Simulation summary

r2SCAN run on cubic carborundum (space group F-43m), C-site O in the core of the 90° C-core Shockley partial, Burgers vector 1/6⟨112⟩, line along ⟨110⟩, glide plane (111), core structure: glide set, with the double-period reconstruction, one defect per 12.3 Å of line finished: nearest-neighbor distance of O in bulk, q = +2 = 2.00 angstrom, Löwdin atomic charge on O in the bulk (q = +2) = -0.68 e
r2SCAN run on cubic germanium (space group Fd-3m), O interstitial at the perfect screw dislocation, Burgers vector 1/2⟨110⟩, line along ⟨110⟩, core structure: glide set, reconstructed with a double period, one defect per 16.1 Å of line finished: nearest-neighbor distance of O in bulk, q = 0 = 1.77 angstrom, Löwdin atomic charge on O in the bulk (q = 0) = -0.75 e, relaxation volume in the bulk, charge state 0 = 13.6 Å³